Simulation summary

With r2SCAN, we obtain for Dy2SiTe in Pm, #6 a ΔEf of -1.26 eV atom⁻¹.